With PBEsol, we obtain for Mg-doped tetragonal (P42/nmc) ZrO2 with Mg on 3.12% of cation sites and compensating vacancies on 1.56% of O sites (in-plane lattice fixed to the polar phase's (111) plane at +2% biaxial strain, most stable orientation of this phase, one Zr31MgO63 special quasirandom structure) (remark: not checked against measurements; the tetragonal cell is distorted, and is tetragonal only on average) an orientationally averaged ε_∞ of 5.43.
Calculations on the Sc + Au system (two neutral atoms in free space) (lowest-energy electronic solution found, classical scattering integral over the repulsive part of the pair potential, energy as E_CM) with scalar-relativistic Hartree-Fock (remark: not checked against measurements) yield a MTCS at 100 eV of 4.44 Å², a MTCS at 300 eV of 2.78 Å², a MTCS at 1000 eV of 1.56 Å² and a MTCS at 3000 eV of 0.830 Å².
Calculations on an O atom (bonded to 1 In, 1 Ga and 2 Zn; 3.21 Å from the defect) at interstitial H (charge +1; as a hydroxyl; nearest metals Zn at 2.4 Å, In at 2.4 Å, Zn at 2.5 Å, Zn at 2.7 Å and Zn at 2.7 Å) in a-In–Ga–Zn–O with cation ratio In:Ga:Zn = 1:3:2 with HSE06 on r²SCAN geometries (remark: such values missed their lab check; a learned potential made the glass) yield a ¹⁷O quadrupole coupling C_Q (eQV_zz/h) of -2.95 MHz.
With r²SCAN + spin-orbit coupling, we obtain for Sn3Hf5 (P6_3/mcm) (DFT-r2SCAN optimised crystal structure) a mean Fermi velocity v_F of 3.63 ×10⁵ m/s.